DFT results

[r²SCAN+D3(BJ)] monoclinic AsTe2 (#12): volume = 30.9 Å³/atom
[HSE06 hybrid DFT] orthorhombic W4Nb3ReSn4 (#38): calculated band gap = 0.00 eV
[r2SCAN meta-GGA] rhombohedral CuInSn2O6 (#146), +2% strain applied along the [11-20] axis: volume = 12.5 Å³/atom
[r²SCAN+SOC] cubic W3Sn (#223): density of states within about 0.2 eV of the Fermi level = 0.515 states/eV per atom
[GGA-PBEsol] orthorhombic BaSr2Hg4 (#71), biaxially strained by -4.5% in the (001) plane, cell otherwise fixed: density of states within about 0.2 eV of the Fermi level = 0.690 states/eV per atom, energy relative to the unstrained cell = 29.59 meV/atom, mean in-plane stress, positive in tension = -3.732 GPa
[r²SCAN+rVV10] tetragonal Sr4ZnCdPb4O2S12 (#81): volume = 25.9 Å³/atom
[HSE06 hybrid DFT] tetragonal MnCo2Mg3 (#123) (remark: doubtful: the run may have ended in a false, metastable or unconverged electronic or spin state): elastic constant C11 = -191.0 GPa, elastic constant C12 = -48.94 GPa, elastic constant C13 = 65.57 GPa
[GGA-PBEsol] orthorhombic Ca3ScNSb2 (#71): density of states within about 0.2 eV of the Fermi level = 0.036 states/eV per atom
[r2SCAN meta-GGA] ZrIr2SiGe (I4mm), -4.5% uniaxial strain along [001]: mean transverse strain = 1.412 %
[PET-OMat-S (machine-learned potential)] orthorhombic ZrTiFe2Ir2Ga2 (#23): volume = 14.3 Å³/atom
[DFT-LDA] Ga2SeS (Cm): hole mass (harmonic mean over directions) = 0.327 m_e
[r2SCAN meta-GGA] triclinic AgAlSTe (#1), P1-ordered, unlike-pair fraction 58%: density = 4.775 g/cm³, mean distance to the nearest neighbour = 2.433 Å, lattice constant a = 6.947 Å, lattice constant b = 7.094 Å, lattice constant c = 8.596 Å